DFT results

Q: What does DFT-PBEsol give for trigonal InAl3As3Sb (P3m1)?
A: The volume is 25.6 Å³ per atom.

Q: What does DFT-r2SCAN give for monoclinic Sn2PbS2I2 (C2/m)?
A: The volume is 35.8 Å³ per atom.

Q: What does rVV10 give for orthorhombic NiAgC4N4 (Cmcm)?
A: The volume is 16.6 Å³ per atom.

Task: estimate the DFT-HSE06 result for tetragonal Sr2RuZnO6 (I4/m).
Answer: volume 12.2 Å³ per atom